We ran GGA-PBEsol on Al<sub>3</sub>NAs<sub>2</sub> [I-4m2, #119] and found that its calculated E<sub>g</sub>^dir is 0.238 eV.